First-principles data

formula	system	functional	remark	result
a-Al2O3 (7.2 OH/nm²)	full inhibitor layer of (dimethylamino)dimethyl(3,3,3-trifluoropropyl)silane (bound by SiMe2(C2H4CF3)(NMe2) + H* → SiC5H10F3* + C2H7N), 1.11 nm² slab cell, inhibitor loading 1.8 molecules/nm²	r²SCAN+rVV10	one patch of a glass that a learned potential made; the slab has a lower form	mean length of the Si-O bonds to the surface 1.61 Å; mean length of the F-Al bonds to the surface 2.29 Å; mean Bader charge of a molecule's largest adsorbed fragment 0.81 e; change in the cell's dipole moment from the uninhibited surface (positive if its positive end points outward) 0.13 e Å
SiOCH, modeled as methylated amorphous SiO2 with 2.8 Si-CH3 and 1.4 OH per nm²	full inhibitor layer of (dimethylamino)dimethyl(3,3,3-trifluoropropyl)silane (bound by SiMe2(C2H4CF3)(NMe2) + H* → SiC5H10F3* + C2H7N), 1.45 nm² slab cell, inhibitor loading 0.7 molecules/nm²	r²SCAN+rVV10	another form might fill its gaps; one patch of a glass that a learned potential made; the slab may have a lower form	mean length of the Si-O bonds to the surface 1.64 Å; mean Bader charge of a molecule's largest adsorbed fragment 0.85 e; change in the cell's dipole moment from the uninhibited surface (positive if its positive end points outward) 0.20 e Å